First-principles data

When NbTa2C3 (C2/m) is calculated with PBEsol+DMFT, the max. long-lived d moment (PM state) is 0.069 μB, the largest instantaneous d-shell moment m_inst is 1.656 μB and the quasiparticle mass renormalization is 1.026.
We ran GGA-PBEsol on In3SbP2As2 (Amm2) and found that its lowest optical phonon frequency at Γ (imaginary shown as negative) is 27.65 1/cm.
When monoclinic ordered Zn₀.₅Hg₀.₅O (C2/c) (-4.5% biaxial strain in (001), no Poisson relaxation) is calculated with r²SCAN, the lowest optical phonon frequency at Γ (imaginary shown as negative) is 41.13 1/cm, the average high-frequency dielectric constant is 6.255 and the static refractive index n(0) averaged over directions is 2.501.
When orthorhombic ordered TiIn₀.₅Al₁.₅ (Cmmm) is calculated with PET-OMat-S (machine-learned potential), the lowest optical phonon frequency at Γ (imaginary shown as negative) is 131.5 1/cm.
When In5GaP4Bi2 (P3m1) is calculated with r²SCAN, the density is 5.729 g/cc, the mean nearest-neighbor separation is 2.576 Å, the unit-cell parameter a is 4.301 Å, the c is 21.45 Å and the mean bond length between the Bi site and its 4 nearest neighbours is 2.835 Å.
When trigonal KRhS₂ (P3̄m1) is calculated with AM05, the mean atomic volume is 20 Å³/atom.
We ran MS2 on rhombohedral Zn₃MoO₆ (R3) and found that its calculated Eg is 1.9 eV.
When orthorhombic LaGaSe₂ (Pmc2₁) is calculated with r²SCAN, the mean atomic volume is 25 Å³/atom.
We ran HSE06+D3(BJ) on trigonal VPt₂S₅Se (P3m1) and found that its mean atomic volume is 18 Å³/atom.
When Na2Li2CaP2 (R-3m) (-1.6% uniaxial strain along [1-100]) is calculated with r²SCAN, the strain-induced change in total energy is 1.386 meV/atom and the uniaxial stress σ (positive in tension) is -1.447 GPa.
We ran PET-MAD-S 1.6 (machine-learned potential) on monoclinic Y₃Sc₂InN₆ (C2/m) (remark: without LO-TO splitting) and found that its highest optical phonon frequency at Γ is 587 1/cm.
We ran GGA-PBEsol on ZnGeAs2 (R3m) (remark: doubtful) and found that its Drude plasma energy ħω_p averaged over directions is 2.172 eV and its ħω_p,ab is 2.306 eV.